Calculated properties

Crystal; Case; Functional; Remark; Activation barrier [eV]; Activation energy of the reverse reaction starting from the adsorbed products [eV]
H-terminated Si(001)-(2×1) under +1.5% biaxial strain; "reaction H* + H* → H2(g) (recombinative desorption; both atoms leave one Si atom) with both atoms from the first of two neighbouring top atoms that aren't dimerised (SiH-H and SiH-H), 2.44 nm² surface cell"; ωB97M-V//r²SCAN+rVV10 with a CCSD(T) cluster correction; r2SCAN+rVV10 missed its lab check on barriers; 2.10; -0.02